SevenNet-0 (machine-learned potential) predicts that LaPt2Ga intermetallic [P63/mmc, No. 194] (remark: without LO-TO splitting) has a maximum zone-center phonon frequency (no LO-TO splitting) of 167 1/cm. PET-OMat-S (machine-learned potential) predicts that the uranium iridium boride UIr3B2 [P6/mmm, No. 191] (uniaxial ε_[0001] = +1.5%, ε⊥ = 0) (remark: without LO-TO splitting) has a maximum zone-center phonon frequency (no LO-TO splitting) of 638 1/cm. PET-MAD-S 1.6 (machine-learned potential) gives MgLaPt2Al2 intermetallic [P-3m1, No. 164] (remark: without LO-TO splitting) a maximum zone-center phonon frequency (no LO-TO splitting) of 328 1/cm. PBEsol gives LuBaTe2Cl [P4/mmm, No. 123] (remark: without LO-TO splitting) a maximum zone-center phonon frequency (no LO-TO splitting) of 314 1/cm. MACE-MPA-0 (machine-learned potential) predicts that Ba3ScTi2O9 [P-3m1] (remark: without LO-TO splitting) has a maximum zone-center phonon frequency (no LO-TO splitting) of 663 1/cm. AM05 predicts that the silver bismuth oxide Ag3BiO4 [P-43m, No. 215] (remark: without LO-TO splitting) has a maximum zone-center phonon frequency (no LO-TO splitting) of 428 1/cm. PET-OMat-S (machine-learned potential) gives the cobalt platinum palladium silicide Co2Pt5Pd3Si5 [R3m, No. 160] (remark: without LO-TO splitting) a maximum zone-center phonon frequency (no LO-TO splitting) of 415 1/cm. optB88-vdW predicts that PbBaPCl [R3m, No. 160] (remark: without LO-TO splitting) has a maximum zone-center phonon frequency (no LO-TO splitting) of 243 1/cm. MACE-MPA-0 (machine-learned potential) gives Ti8V intermetallic [I4/mmm, No. 139] (remark: without LO-TO splitting) a maximum zone-center phonon frequency (no LO-TO splitting) of 172 1/cm. PBEsol predicts that Zr2TiMo9 intermetallic [Immm, No. 71] (remark: without LO-TO splitting) has a maximum zone-center phonon frequency (no LO-TO splitting) of 284 1/cm. PBEsol gives UCsO3Br [P21/m, No. 11] (uniaxial strain ε = +2% along [010]) (remark: without LO-TO splitting) a maximum zone-center phonon frequency (no LO-TO splitting) of 822 1/cm. WC gives Ca2Sr2Sb2Se [I4/mmm, No. 139] (remark: without LO-TO splitting) a maximum zone-center phonon frequency (no LO-TO splitting) of 361 1/cm. PET-OMat-S (machine-learned potential) gives La2OsFeSi4 [Amm2] (remark: without LO-TO splitting) a maximum zone-center phonon frequency (no LO-TO splitting) of 436 1/cm. PET-MAD-S 1.6+D3(BJ) (machine-learned potential) gives C52H46O4 [P-1, No. 2] (1 GPa) (remark: without LO-TO splitting) a maximum zone-center phonon frequency (no LO-TO splitting) of 3344 1/cm. LDA gives GeBi2Sb2Se7 [P-3m1, No. 164] (remark: without LO-TO splitting) a maximum zone-center phonon frequency (no LO-TO splitting) of 205 1/cm. PET-OMat-S (machine-learned potential) predicts that Sc5RhAu4 intermetallic [P4/mmm, No. 123] (remark: without LO-TO splitting) has a maximum zone-center phonon frequency (no LO-TO splitting) of 272 1/cm. EAM (force field) gives Ta4Mo3 [I4/mmm] (remark: without LO-TO splitting) a maximum zone-center phonon frequency (no LO-TO splitting) of 216 1/cm. PET-OMat-S (machine-learned potential) predicts that Ga4In3N6As [Cm, No. 8] (remark: without LO-TO splitting) has a maximum zone-center phonon frequency (no LO-TO splitting) of 613 1/cm. HISS gives HgAt2 [I-42d] (remark: without LO-TO splitting) a maximum zone-center phonon frequency (no LO-TO splitting) of 107 1/cm. SevenNet-l3i5 (machine-learned potential) predicts that La2PtCuAl4 intermetallic [Amm2, No. 38] (remark: without LO-TO splitting) has a maximum zone-center phonon frequency (no LO-TO splitting) of 307 1/cm. PET-OMat-S (machine-learned potential) predicts that Ni6Ag2Sn4BiSb [P1] (remark: without LO-TO splitting) has a maximum zone-center phonon frequency (no LO-TO splitting) of 238 1/cm. PET-OMat-S (machine-learned potential) predicts that Ru4Rh3 intermetallic [I4/mmm, No. 139] (remark: without LO-TO splitting) has a maximum zone-center phonon frequency (no LO-TO splitting) of 227 1/cm. SevenNet-0 (machine-learned potential) predicts that CaBaPBr [R-3m, No. 166] (remark: without LO-TO splitting) has a maximum zone-center phonon frequency (no LO-TO splitting) of 220 1/cm. PET-OMat-S (machine-learned potential) predicts that Pd2Pb intermetallic [P63/mmc, No. 194] (remark: without LO-TO splitting) has a maximum zone-center phonon frequency (no LO-TO splitting) of 157 1/cm.